Computed values

Formula	Space group	Theory	Heat of formation [eV/atom]
NaSrN	P4/nmm, #129	r2SCAN	-0.2
SrCaMnO4	I4mm	r2SCAN+U	-2.7